Calculated properties

the gas-phase dissociative ionization e⁻ + HfCl3(NHMe) → HfCl3 + NHMe⁺ (rearranged) + 2 e⁻ was studied in r²SCAN-D4//ωB97X-D3(BJ) (remark: not checked against measurements), where its thermochemical threshold at 0 K equals 10.43 eV.
Within B2GP-PLYP-D3(BJ)//ωB97X-D3(BJ), dissociative electron capture by gaseous Sn(OH)4 to form the Sn(OH)3⁻ anion and neutral OH (remark: not checked against measurements) is found to have a thermochemical threshold at 0 K of 0.72 eV.
the gas-phase DEA reaction POCl3 + e⁻ → POCl2⁻ + Cl was studied in r²SCAN-D4//ωB97X-D3(BJ) (remark: not checked against measurements), where its thermochemical threshold at 0 K equals 0.10 eV.
the gas-phase dissociative electron attachment e⁻ + Cu(allyl)2 → Cu(allyl) + allyl⁻ was studied in PBE0-D3(BJ)//ωB97X-D3(BJ) (remark: not checked against measurements), where its thermochemical threshold at 0 K equals 1.09 eV.